MnB4 [No. 71], magnetic ordering: 120° spiral / PBEsol / lattice parameter along the a axis: 2.931 Å / lattice parameter b: 4.586 Å / c: 5.347 Å / crystal density: 4.536 g cm⁻³ / average nearest-neighbor distance ⟨dNN⟩: 1.772 Å; vs experimental value: MnB4 (C2/m): density 4.45 g/cm³ (X-ray density)
ordered Hf0.8Zr0.2SeTe [No. 156] / r²SCAN+rVV10 / lattice parameter along the a axis: 3.863 Å / c: 32.61 Å / crystal density: 7.244 g cm⁻³ / average nearest-neighbor distance ⟨dNN⟩: 2.758 Å